La4OZn2(110) slab (space group Fd-3m, cubic) | r2SCAN+rVV10 | surface energy γ: 1.1 J m⁻²
La5O2Zn2(110) slab (space group Ima2, orthorhombic) | r2SCAN+rVV10 | surface energy γ: 1.0 J m⁻²